[r2SCAN meta-GGA] BNb3PSn (space group #160): formation energy = -0.67 eV/atom
[r²SCAN+rVV10] LiBi(IO3)4 (space group Cc): calculated bandgap = 3.41 eV
[r²SCAN+rVV10] AuNTi3 (space group #221): magnetization M = 0.23 Bohr magnetons per atom
[r²SCAN+rVV10] K2BeZnAs2 (space group Pmmn): V/N = 24.0 Å³ per atom
[anisotropic Eliashberg theory in PBEsol] Lu4RuOs (space group Cmmm): critical temperature within the anisotropic Migdal–Eliashberg formalism = 0.0 K
[r2SCAN meta-GGA] TlInSe2 (space group R-3m): formation energy = -0.65 eV/atom
[r²SCAN, for the best-conducting or the mean polarisation] ordered LaIn0.25Al0.75 (space group #38), wavelength: 633, thickness: 10: energy ħω_pl of the lowest plasma resonance (highest-conductivity or mean polarisation) = 11.85 eV
[r2SCAN meta-GGA] Cu4NiZn (space group #65): integrated solar absorptance A_sol of an optically flat surface = 28 %, −Re(ε)/Im(ε) at a wavelength of 555 nm = 0.76, spectral reflectance at 555 nm = 66 %, luminous transmittance in daylight (10 nm film) = 28 %, difference in %R between polarizations (λ = 555 nm) = 4 points, intermediate principal plasma energy normalized to the largest = 0.85